DFT results

Hf$_{3}$Nb$_{2}$N$_{5}$ [R-3m]
functional: r²SCAN
density of states within about 0.2 eV of the Fermi level: 0.335 states/eV per atom

CaFe$_{3}$Mn$_{4}$O$_{12}$ [R-3]
functional: PBE+U
formation energy: -1.9 eV/atom